r²SCAN run on Eu2AlSbO7 (Imma) finished: formation energy = -2.8 eV/atom
r²SCAN run on AgOsF6 (R-3) finished: formation energy = -1.9 eV/atom